Simulation summary

Q: What does HSE06 give for the Al_Hf–Al_Hf complex in m-hafnium oxide (charge -1, spin 1/2, about C1 symmetry, nucleus: Hf with 7 O at 2.09 to 2.24 Å, 3.38 Å from the atom with the most spin) (remark: this charge is never the stable one; the isotropic part lacks core polarization)?
A: The isotropic ¹⁷⁷Hf hyperfine coupling a is -4.45 MHz and the axial ¹⁷⁷Hf hyperfine coupling b (A∥ = a + 2b) is -0.18 MHz.

Task: estimate the HSE06 result for the La_Zr–H_i complex in ordered Hf0.5Zr0.5O2 (Pc, #7) (polar orthorhombic phase, Hf and Zr in alternate (001) planes, charge +1, spin 1/2, about C1 symmetry, nucleus: Hf with 7 O at 2.02 to 2.34 Å, 2.08 Å from the atom with the most spin) (remark: a lower, rearranged state exists; the isotropic part lacks core polarization).
Answer: isotropic ¹⁷⁷Hf hyperfine coupling a -24.5 MHz and axial ¹⁷⁷Hf hyperfine coupling b (A∥ = a + 2b) -0.99 MHz

Task: estimate the PBEsol on HSE06 geometries result for the P_Si–H_i complex in tetragonal hafnium silicate (HfSiO4) (I41/amd, #141) (charge -1, spin 1/2, about C1 symmetry, nucleus: Hf with 8 O at 2.09 to 2.33 Å, 3.76 Å from the atom with the most spin) (remark: this charge is never the stable one; the isotropic part lacks core polarization).
Answer: isotropic ¹⁷⁷Hf hyperfine coupling a 13.3 MHz and axial ¹⁷⁷Hf hyperfine coupling b (A∥ = a + 2b) 1.99 MHz